Simulation summary

Compound & System & Theory & Sr effective coordination number & Average bond distance of Sr to its bonded neighbors [Å] & O effective coordination number & Average bond distance of O to its bonded neighbors [Å] \\
\hline
(Sr,Ta)-codoped Hf0.5Zr0.5O2 in the non-polar Pbcn phase, with Sr on 6.25% and Ta on 12.5% of cation sites & stress-free, one quasi-random Hf13Zr13Ta4Sr2O64 cell & r2SCAN+rVV10 & 6.6 & 2.435 & 2.8 & 2.077 \\